{"formula": "KAg₂SbSe₄", "sg": "I4̄2m, #121", "case": "neutral V_{Se} defect, 32-atom cell, from the pure elements", "xc": "PET-OMAD-S (machine-learned potential)", "formation enthalpy [eV]": 0.4}
{"formula": "Ag₂GeSSe₂ (010)", "sg": "Cmc2₁, #36", "case": "10.7 Å film", "xc": "PET-OMAD-S (machine-learned potential)", "surface energy per unit area [J m-2]": 0.2}
{"formula": "Sc₂Sb₂Se₃Te₃", "sg": "Cm, #8", "case": "two-dimensional structure, 2 layers", "xc": "HSE06+D3(BJ)", "remark": "doubtful", "electron affinity (EA) [eV]": 4.0}
{"formula": "Ti4W", "sg": "P21/m", "case": "(001) surface, 6.9 Å film", "xc": "SevenNet-0 (machine-learned potential)", "surface energy per unit area [J m-2]": 2.3}
{"formula": "Ba₃Si₂As₄ (001)", "sg": "C2/c, #15", "case": "6.5 Å film", "xc": "r2SCAN meta-GGA", "surface energy per unit area [J m-2]": 0.4}
{"formula": "Hf₄CoP (101)", "sg": "P4/mcc, #124", "case": "4.0 Å film", "xc": "PBEsol+DMFT", "max. long-lived d moment (PM state) [μ_B]": 0.089, "largest equal-time local magnetic moment of any d shell [μ_B]": 1.433, "quasiparticle mass enhancement": 1.042}
{"formula": "Ir₂CoAl (112̄0)", "sg": "P3m1, #156", "case": "5.4 Å film", "xc": "DFT-LDA", "E_vac − E_F [eV]": 4.7}
{"formula": "Mg₂Sc₃Cu (110)", "sg": "P4/mmm, #123", "case": "9.2 Å film", "xc": "HSE06 hybrid DFT", "calculated band-gap energy [eV]": 0.0}
{"formula": "LiCdInSe3", "sg": "Cm", "case": "(010) surface, 6.3 Å film", "xc": "vdW-DF-C09", "electron affinity (EA) [eV]": 4.1}
{"formula": "YZnGa3", "case": "(100) film, about 8 Å thick, with Sn for the outermost Ga", "xc": "DFT (PBEsol)", "E_vac − E_F [eV]": 3.9}
{"formula": "Au₃Ag₃Al₂", "sg": "P6̄2m, #189", "case": "neutral Oᵢ defect, 24-atom cell, from the pure elements", "xc": "DFT-LDA", "remark": "doubtful: it includes the strain energy of another functional's geometry", "formation enthalpy [eV]": -2.4}
{"formula": "NiAuIn2", "sg": "P-3m1", "xc": "r2SCAN meta-GGA", "enthalpy of formation [eV/atom]": -0.2}